First-principles data

We ran r2SCAN on HSE06 geometries on Cr on Zr's site in monoclinic ZrO2 (P21/c) (charge 0, spin 1, about C1 symmetry, nucleus: Zr with 7 O at 2.04 to 2.28 Å, 3.1 Å from the atom with the most spin) (remark: hardly checked against measurements for such a metal; the isotropic part is numerically unsure by about 3 MHz; the isotropic part lacks core polarization; in a test radical the isotropic part was over 25% off the all-electron value) and found that its isotropic hyperfine parameter a for zirconium-91 is -9.26 MHz.